Crystal	Symmetry	Method	Remark	Undoped Seebeck coefficient (900 K) [μV/K]
MgCd2O3	P-3m1	r2SCAN + spin-orbit coupling	The undoped crystal's own electrons and holes change the coefficient by 10 μV/K or more up to 10¹⁸ per cm³ at 900 K, and the second set's often at heavier doping and lower temperature too. Those values hang on the gap, and on giving electrons and holes the same relaxation time. r2SCAN usually makes a gap too narrow. HSE06 gives these bands a gap of 2.08 eV	-430